DFT results

[r2SCAN] Cu₂NiSr (space group R3m), neutral Sr monovacancy, 32-atom simulation cell: density of electronic states g(E) within roughly 0.4 eV on either side of the Fermi level = 0.491 states/eV per atom
[r2SCAN+SOC] SmLaN₂ (space group P4/mmm) (remark: doubtful: it includes the strain energy of another functional's geometry): energy of mixing ΔE_mix (reference states: SmN and LaN, both in space group Fm3̄m) = -27.86 meV/atom
[HSE06] rock salt MgSe (space group Fm3̄m), Te substitutional on Mg, 1 in every 27 substituted: computed max. energy gap near EF = 1.393 eV, computed energy of the lowest unoccupied state relative to the highest occupied state = 1.393 eV; vs measured: undoped MgSe (zinc blende, F-43m): band gap 4.05 eV (300 K)
[PBEsol] In₆NPAs₄ (space group Pm), Te substitutional on As (site 2 of 4), 1 in every 8 substituted: ΔE_sub = 0.0 eV
[WC] ZrCu₂S₃ (space group C2/m) (remark: doubtful): hole conductivity effective mass (directional harmonic mean) = 0.838 m0
[HSE06] AlKSiO₄ (space group I4̄), Pb substitutional on Al, 1 in every 4 substituted: cell parameter a = 5.355 Å, cell length c = 7.922 Å, doped-site bond distance d_avg, averaged over the 4 nearest neighbours = 2.161 Å, relative change in volume per atom = 4.618 %
[LDA] GaAgP₂Se₄S₂ (space group C2): strong optical absorption onset E_onset at 10 μm⁻¹ = 2.164 eV, reflectivity R(λ = 589 nm) = 34.01 %, optical constant n at 589 nm = 3.757, optical extinction coefficient at a wavelength of 589 nm = 0.380, optical constant n at 193 nm = 2.089, optical extinction coefficient at a wavelength of 193 nm = 2.220
[r2SCAN+SOC] Zr₃O (space group P6₃22): density of electronic states g(E) within roughly 0.4 eV on either side of the Fermi level = 0.630 states/eV per atom
[SCAN+rVV10] DyAgCu4 (space group F-43m) (remark: doubtful): density of electronic states g(E) within roughly 0.4 eV on either side of the Fermi level = 1.017 states/eV per atom, spin polarisation near the Fermi level = -54.56 %
[BEEF-vdW] AuRh₂Mg₈ (space group C2/m), (0 0 1) surface, 12.4 Å thick film (remark: doubtful): density of electronic states g(E) within roughly 0.2 eV on either side of the Fermi level = 0.369 states/eV per atom
[HSE06] SnHfCd₂Cu₄S₈ (space group Amm2): mass density = 4.988 g/cm3, mean nearest-neighbor separation = 2.378 Å, cell parameter a = 7.959 Å, b = 7.958 Å, cell length c = 10.86 Å, mean interatomic distance between tin and its 4 nearest neighbouring atoms = 2.415 Å
[BEEF-vdW] IrO₂ (space group P4₂/mnm), Ca substitutional on Ir, 1 in every 8 substituted: ΔE_sub = -3.6 eV
[HSE06] Mg₂BeSeS₂ (space group Cm): ΔEf = -1.3 eV atom⁻¹
[LDA] CaNaP (space group F4̄3m): average ε∞ = 6.155, direction-averaged n(0) = 2.481, birefringence Δn (ne − no) = 0.000
[LDA] MgMnC2O6 (space group R-3), S substituting for O, 1 in 18: M_tot per cell = 15 μB, largest local magnetic moment (spin contribution) = 4.595 μB
[HSE06] ZnRu₂V (space group P4/mmm): density of electronic states g(E) within roughly 0.4 eV on either side of the Fermi level = 0.497 states/eV per atom, shear modulus (VRH average) = 106.3 GPa, E_VRH = 277.5 GPa, c11 = 416.4 GPa, c12 = 167.1 GPa, c13 = 177.4 GPa
[r2SCAN] Fe3Ge2 (space group R-3m), (10-11) surface, 8.3 Å film: density of electronic states g(E) within roughly 0.2 eV on either side of the Fermi level = 0.559 states/eV per atom, spin polarisation near the Fermi level = -14.15 %, largest local magnetic moment (spin contribution) = 2.914 μB
[rev-vdW-DF2] WTaSe₂Te₂ (space group P3m1): density of electronic states g(E) within roughly 0.4 eV on either side of the Fermi level = 0.430 states/eV per atom
[r2SCAN-L] GaKH₂ (space group Cmcm), (0 0 1) surface, 9.0 Å thick film: E_vac − E_CBM = 2.3 eV
[HSE06] Nb2Ga3Al3 (space group P-4m2), neutral Ga-on-Al antisite (next to 4 Al, 4 Ga and 4 Nb), 32-atom cell, from the pure elements (remark: doubtful: it includes the strain energy of another functional's geometry): energy of formation = 0.3 eV
[HSE06] Zn3Mo2O9 (space group P21/m), Rh substituting for Zn (site 3 of 3), 1 in 6: cell parameter a = 7.848 Å, b = 7.038 Å, cell length c = 8.488 Å, doped-site bond distance d_avg, averaged over the 5 nearest neighbours = 2.092 Å, relative change in volume per atom = 0.567 %
[SevenNet-l3i5 (machine-learned potential)] K2NiF4-type ZrBa₂O₄, Pb substitutional on Zr, 1 in every 5 substituted: ΔE_sub = 7.5 eV
[BLYP] CuScY, (110)-oriented slab, thickness ≈ 12 Å, indices referred to the ordered cell, Pd substituted for the outermost Cu: density of electronic states g(E) within roughly 0.2 eV on either side of the Fermi level = 1.273 states/eV per atom, largest local magnetic moment (spin contribution) = 0.001 μB
[PET-OMat-S (machine-learned potential)] GaP (space group P4₂/mnm), (0 0 1) surface, 7.7 Å thick film: surface energy = 0.7 J/m^2; vs measured: GaP (F-43m): surface energy 1.5 J/m² (single crystal, (110) face, indentation bend fracture)
[HSE06] FeNa₄O₃ (space group Cc), neutral O monovacancy (site 1 of 3), supercell size: 32 atoms, reference: pure elements (remark: doubtful: it includes the strain energy of another functional's geometry): energy of formation = 4.9 eV
[BLYP] Zn₂ScSbO₆ (space group R3), neutral Sc monovacancy, 40-atom simulation cell: computed max. energy gap near EF = 2.520 eV, computed energy of the lowest unoccupied state relative to the highest occupied state = 0.000 eV
[HSE06] Cd₇Se₆Te (space group R3m), neutral Se monovacancy (site 6 of 6), supercell size: 42 atoms, reference: pure elements (remark: doubtful: it includes the strain energy of another functional's geometry): energy of formation = 3.1 eV
[MACE-MPA-0 (machine-learned potential)] LaYSbBi (space group R3m), Se substitutional on Sb, 1 in every 7 substituted: ΔE_sub = -1.4 eV
[LDA] Cr₃As (space group Pm3̄n), neutral H interstitial, 32-atom simulation cell: density of electronic states g(E) within roughly 0.4 eV on either side of the Fermi level = 0.901 states/eV per atom
[HSE06] Sr6Pt2Au (space group P-31m), (10-10) surface, 12.9 Å film (remark: doubtful: it includes the strain energy of another functional's geometry): surface energy = 0.6 J/m^2
[HSE06] LuO₂ (space group C2/m): cell parameter a = 6.771 Å, b = 3.586 Å, cell length c = 6.061 Å, mass density = 9.387 g/cm3, mean nearest-neighbor separation = 1.954 Å, cell angle beta (conventional cell) = 95.65 deg
[LDA] ZnMg₅ (space group R32): density of electronic states g(E) within roughly 0.2 eV on either side of the Fermi level = 0.359 states/eV per atom